DFT results

Compound & Space group & System & Theory & Remark & Result \\
\hline
diamond-cubic Ge & Fd-3m & interstitial Co, charge +1, 2 unpaired electrons, no free-carrier scattering, 1e20 defects/cm³ & r2SCAN + T-matrix and Boltzmann transport & this method missed its lab check on dopants that give free carriers; leaves out scattering by the defect's spin or reorientation & κ_lat at 300 K with defect-induced IFC changes alone (defect mass set to zero) 52.7 W/(m·K) \\
w-AlN & - & Cr-for-Al substitution (CrAl), charge state 0, 3 unpaired spins, defect concentration 1e20 cm⁻³ & r2SCAN + T-matrix and Boltzmann transport & this method missed its lab check; leaves out scattering by the defect's spin or reorientation & lattice thermal conductivity perpendicular to the c axis at 300 K 142 W/(m·K); lattice contribution to the thermal conductivity in the c direction at 300 K 149 W/(m·K) \\
beta-Si₃N₄ & - & Fe in an interstitial position (Feᵢ), q = +2, S = 4/2, n_def = 1×10²⁰ cm⁻³, without phonon–carrier scattering, orientational average & r2SCAN + T-matrix and Boltzmann transport & this method missed its lab check on dopants that give free carriers; the defect's scattering is probably a little low; leaves out scattering by the defect's spin or reorientation; this method makes the pure crystal's conductivity far too high; rough, as an atom is too loosely held to be harmonic & κ_lat at 300 K with defect-induced IFC changes alone (defect mass set to zero) 142 W/(m·K) \\
zinc-blende GaAs & F-43m & interstitial Ti, charge +1, 3 unpaired electrons, no free-carrier scattering, 1e20 defects/cm³ & HSE06 (partly with r2SCAN force constants) + T-matrix and Boltzmann transport & the same calculation in r2SCAN missed its lab check on dopants that give free carriers; the defect's scattering is probably a little low; leaves out scattering by the defect's spin or reorientation & κ_lat at 300 K with defect-induced IFC changes alone (defect mass set to zero) 31.9 W/(m·K) \\